| crystal | case | method | remark | net Ru growth per cycle at 100 °C [atoms/nm²] |
|---|---|---|---|---|
| thermal ALD of Ru on Ru(10-15) from Ru(tmm)(CO)3, then H2 | doses: 10 Pa for 2 s then 100 Pa for 10 s, with 5 s purges, tmm: trimethylenemethane | a mean-field microkinetic model on RPBE//rev-vdW-DF2 (worse than guessing on published processes) | this model missed its lab check; every site acts as a step edge in the model; the precursor already loosens a ligand as it lands; the model has no sink for the precursor's carbon, so any that stays limits growth; no growth of Ru, with solid C favoured; that may be false, as this functional puts deposition too far uphill; not yet steady | 0.011 |